Computed values

W3Mo2Si10 (I4/mmm)
functional: PET-MAD-S 1.6 (machine-learned potential)
enthalpy of formation: -0.4 eV per atom

lanthanum tantalate (101) (I4_1/a), 14.6 Å thick
functional: DFT (r2SCAN)
average nearest-neighbor distance: 1.964 angstrom
separation of the film's two opposite outermost atomic planes: 13.69 angstrom
minimum interatomic distance: 1.842 angstrom

KMnCl3 (P21/m), (010) surface, 7.8 Å film
functional: hybrid DFT (HSE06)
remark: not the ground state
electron affinity (EA): 1.9 eV

ZrV2B2 (I4/mmm), Ta_V center, 1/10 substitution
functional: r2SCAN+SOC
energy of substitution: 0.7 eV

NiAs-type IrSn (P63/mmc), (100) surface, 10.0 Å film
functional: SOGGA
specific surface energy: 1.8 J/m^2

Nb4AgSnC2 (11-20) (P-6m2), 7.9 Å thick
functional: HISS
computed bandgap: 0.0 eV

Cs2TaBr6 (110) (Fm-3m), 3.8 Å thick
functional: rev-vdW-DF2
DOS within ~0.2 eV of E_F: 1.575 states/eV per atom

La3SnO3 (C2/m), Ga_Sn center, 1/4 substitution
functional: HSE03
remark: doubtful: the average over energy may be far from the value at the Fermi level itself, and can even change the other way
DOS within ~0.4 eV of E_F: 0.157 states/eV per atom

CaAu4Cd2 (100) (I4/mmm), 3.5 Å thick
functional: v2-sregTM
work function Φ: 4.8 eV

hexagonal gallium sesquisulfide, Pb_Ga center (site 2 of 2), 1/12 substitution
functional: DFT (r2SCAN)
net spin magnetization integrated over the cell: 1 μ_B
largest on-site spin moment: 0.238 μ_B

TaPd2Zn (P4/mmm)
functional: PET-OMat-S (machine-learned potential)
Voigt–Reuss–Hill shear modulus: 69.42 GPa
VRH Young's modulus: 183.2 GPa
single-crystal elastic constant C11: 286.4 GPa
single-crystal elastic constant C12: 107.0 GPa
single-crystal elastic constant C13: 128.4 GPa
single-crystal elastic constant C33: 226.1 GPa

Nb5B2As (Fmmm), V_Nb^0 center (3-fold site), 32-site supercell, all Δμ = 0 relative to the elemental phases
functional: DFT (PBEsol)
E_f: 4.1 eV

Nb2Tl5S4Cl9 (Immm), Si substituting for Tl (6-fold site), 1 in 10
functional: SevenNet-l3i5 (machine-learned potential)
remark: doubtful: it relaxed to a cell whose proportions differ from the given one's by over 8%
energy of substitution: 2.4 eV

Hf3Sn2S5Se5 (P3m1), S_Sn^0 center (site 2 of 2), 45-atom host supercell
functional: rVV10
computed maximum bandgap in the neighbourhood of the Fermi energy: 0.498 eV
computed energy of the lowest unoccupied state relative to the highest occupied state: 0.498 eV

TaSn4S6Se4 (P3m1), P substituting for S (site 6 of 6), 1 in 18
functional: r2SCAN+D3(BJ)
DOS within ~0.4 eV of E_F: 0.291 states/eV per atom

Ti4Fe5Al (P4/mmm), (110) surface, 8.2 Å film
functional: DFT (PBEsol)
work function Φ: 4.6 eV

Si2CGe (010) (C2/m), 5.3 Å thick
functional: MACE-MPA-0 (machine-learned potential)
specific surface energy: 0.8 J/m^2

LiSc2NbO6 (R3), W_Nb center, 1/4 substitution
functional: DFT (r2SCAN)
remark: doubtful: differences from other cells or methods may come from unequal k-meshes, smearings or other settings
largest on-site spin moment: 0.407 μ_B

La2Rh3NiAs4 (P-4m2)
functional: PBEsol+DMFT
largest long-lived d-shell local moment in the paramagnetic state: 0.147 μ_B
largest unscreened (instantaneous) d-shell local moment: 1.187 μ_B

Nb2MoSi2 (P4/mbm)
functional: PET-MAD-S 1.6 (machine-learned potential)
enthalpy of formation: -0.6 eV per atom

Ca2BeN2 (100) (I4/mmm), 7.0 Å thick
functional: PBEsol+D3(BJ)
computed bandgap: 0.0 eV

Ge6C (R3m), V_C^0 center (site 1 of 2), 42-atom host supercell
functional: DFT (r2SCAN)
DOS within ~0.4 eV of E_F: 0.139 states/eV per atom

rock-salt lead polonide
functional: DFT (PBEsol)
enthalpy of formation: -0.2 eV per atom

AgIn5 (010) (Cmmm), 6.5 Å thick
functional: hybrid DFT (HSE06)
DOS within ~0.2 eV of E_F: 0.577 states/eV per atom